Simulation summary

According to HSE, Mg6TeSe5 in C2/m, No. 12 has a volumetric mass density of 4.330 g/cc, an average nearest-neighbor distance of 2.705 Å, an a-axis length of 6.798 Å, a lattice constant b of 11.78 Å, a unit-cell parameter c of 6.791 Å and a β angle of the conventional unit cell of 109.5 °. At the HSE level, ordered Ag2HgSi0.5Ge0.5Se2Te2 in C2, No. 5 shows a volumetric mass density of 6.240 g/cc, an average nearest-neighbor distance of 2.534 Å, an a-axis length of 8.893 Å, a lattice constant b of 11.88 Å, a unit-cell parameter c of 8.864 Å and a β angle of the conventional unit cell of 91.20 °. At the HSE level, CaSrZnBi2 in Cmc2_1, No. 36 shows a volumetric mass density of 6.223 g/cc, an average nearest-neighbor distance of 3.020 Å, an a-axis length of 4.703 Å, a lattice constant b of 17.10 Å, a unit-cell parameter c of 8.108 Å and an avg. distance from Ca to its 5 NNs of 3.269 Å. At the GGA-PBEsol level, MgZnPbMnO6 in R3, No. 146 shows a volumetric mass density of 6.858 g/cc, an average nearest-neighbor distance of 1.953 Å, an a-axis length of 5.223 Å, a unit-cell parameter c of 13.77 Å, an avg. distance from Mg to its 6 NNs of 2.103 Å and an avg. distance from Zn to its 6 NNs of 2.119 Å. At the GGA-PBEsol level, phi-AgIn2 in I4/mcm shows a volumetric mass density of 8.582 g/cc, an average nearest-neighbor distance of 2.902 Å and an avg. distance from Ag to its 10 NNs of 2.912 Å. According to HSE, AuAlSeS in Cm, No. 8 has a volumetric mass density of 6.574 g/cc, an average nearest-neighbor distance of 2.357 Å, an a-axis length of 6.330 Å, a lattice constant b of 10.96 Å, a unit-cell parameter c of 7.615 Å and a β angle of the conventional unit cell of 106.1 °. At the HSE level, ordered Li3AcAs0.5P1.5 in Cm, No. 8 shows a volumetric mass density of 4.779 g/cc, an average nearest-neighbor distance of 2.682 Å, an a-axis length of 16.07 Å, a lattice constant b of 4.329 Å, a unit-cell parameter c of 7.496 Å and a β angle of the conventional unit cell of 117.8 °. At the r²SCAN level, CuNi3O4 in Fmmm, No. 69 shows a volumetric mass density of 6.350 g/cc, an average nearest-neighbor distance of 1.872 Å, an a-axis length of 5.546 Å, a lattice constant b of 5.729 Å, a unit-cell parameter c of 9.995 Å and an avg. distance from Cu to its 4 NNs of 1.938 Å. According to r²SCAN, Ta2NbW9 in Immm has a volumetric mass density of 17.90 g/cc, an average nearest-neighbor distance of 2.764 Å, an a-axis length of 4.520 Å, a lattice constant b of 6.391 Å, a unit-cell parameter c of 13.55 Å and an avg. distance from Ta to its 8 NNs of 2.768 Å. At the GGA-PBEsol level, Co2NiPd5 in P2/m, No. 10 shows a volumetric mass density of 11.14 g/cc, an average nearest-neighbor distance of 2.592 Å, an a-axis length of 4.604 Å, a lattice constant b of 2.676 Å, a unit-cell parameter c of 8.723 Å and a β angle of the conventional unit cell of 100.5 °. According to r²SCAN, Ir4Sn3Pb in Imm2, No. 44 has a volumetric mass density of 13.91 g/cc, an average nearest-neighbor distance of 2.700 Å, an a-axis length of 4.032 Å, a lattice constant b of 11.33 Å, a unit-cell parameter c of 6.964 Å and an avg. distance from Sn to its 6 NNs of 2.706 Å. According to r²SCAN+D3(BJ), InAl2Ga3Te3Se3 in Cm, No. 8 has a volumetric mass density of 4.794 g/cc, an average nearest-neighbor distance of 2.511 Å, an a-axis length of 17.29 Å, a lattice constant b of 3.954 Å, a unit-cell parameter c of 10.44 Å and a β angle of the conventional unit cell of 104.4 °. At the r²SCAN+rVV10 level, MoPt2SeS4Te in P1 shows a volumetric mass density of 7.054 g/cc, an average nearest-neighbor distance of 2.385 Å, an a-axis length of 6.044 Å, a lattice constant b of 6.181 Å, a unit-cell parameter c of 6.250 Å and an avg. distance from Se to its 3 NNs of 2.579 Å. According to HSE, ordered Cd0.8Mg0.2Se0.1S0.1Te0.8 in P1, No. 1 has a volumetric mass density of 5.216 g/cc, an average nearest-neighbor distance of 2.718 Å, an a-axis length of 7.869 Å, a lattice constant b of 9.102 Å, a unit-cell parameter c of 10.13 Å and an avg. distance from S to its 4 NNs of 2.572 Å. According to r²SCAN, Ta8VCr3Fe4 in P4/mmm, No. 123 has a volumetric mass density of 13.37 g/cc, an average nearest-neighbor distance of 2.658 Å, an a-axis length of 6.157 Å, a unit-cell parameter c of 6.155 Å, an avg. distance from Cr to its 8 NNs of 2.664 Å and an avg. distance from V to its 8 NNs of 2.682 Å. At the GGA-PBEsol level, Sn3TeSeS2 in P-1 shows a volumetric mass density of 5.458 g/cc, an average nearest-neighbor distance of 2.739 Å, an a-axis length of 7.794 Å, a lattice constant b of 7.819 Å, a unit-cell parameter c of 7.898 Å and an avg. distance from Te to its 5 NNs of 3.063 Å. At the r²SCAN level, K2CuBrCl6 in I4/mmm shows a volumetric mass density of 2.521 g/cc, an average nearest-neighbor distance of 2.552 Å, an a-axis length of 7.423 Å, a unit-cell parameter c of 10.39 Å and an avg. distance from K to its 12 NNs of 3.718 Å. At the r²SCAN level, ordered Zn0.6Hg0.4Se0.4Te0.6 in Imm2, No. 44 shows a volumetric mass density of 6.604 g/cc, an average nearest-neighbor distance of 2.580 Å, an a-axis length of 4.310 Å, a lattice constant b of 21.76 Å, a unit-cell parameter c of 6.102 Å and an avg. distance from Zn to its 4 NNs of 2.574 Å. At the GGA-PBEsol level, ordered MnSi0.75Ge0.25 in R3, No. 146 shows a volumetric mass density of 6.799 g/cc, an average nearest-neighbor distance of 2.282 Å, an avg. distance from Si to its 13 NNs of 2.590 Å and an avg. distance from Ge to its 13 NNs of 2.604 Å. At the HSE level, ordered RbAl0.5In0.5BiH in Pm, No. 6 shows a volumetric mass density of 5.075 g/cc, an average nearest-neighbor distance of 2.274 Å, an average nearest-neighbor distance for indium atoms of 1.835 Å and an average nearest-neighbor distance for aluminum atoms of 1.651 Å. According to HSE, BeCd3Te3Se in R3m has a volumetric mass density of 5.590 g/cc, an average nearest-neighbor distance of 2.516 Å, an a-axis length of 8.823 Å, a unit-cell parameter c of 10.68 Å, an average nearest-neighbor distance for selenium atoms of 2.274 Å and an average nearest-neighbor distance for tellurium atoms of 2.487 Å. According to r²SCAN, Cu2AgNi3O6 in C2/m, No. 12 has a volumetric mass density of 6.598 g/cc, an average nearest-neighbor distance of 1.878 Å, an a-axis length of 5.064 Å, a lattice constant b of 8.705 Å, a unit-cell parameter c of 6.000 Å and a β angle of the conventional unit cell of 105.2 °. According to r²SCAN, V2MoSi2 in P4/mbm, No. 127 has a volumetric mass density of 6.294 g/cc, an average nearest-neighbor distance of 2.432 Å, an a-axis length of 6.436 Å, a unit-cell parameter c of 3.236 Å and an avg. distance from V to its 6 NNs of 2.497 Å. According to r²SCAN, Ti2RhPtCuAgAl2 in I-4, No. 82 has a volumetric mass density of 8.727 g/cc, an average nearest-neighbor distance of 2.640 Å, an a-axis length of 6.194 Å, a unit-cell parameter c of 12.28 Å, an avg. distance from Cu to its 8 NNs of 2.635 Å and an avg. distance from Ag to its 8 NNs of 2.715 Å.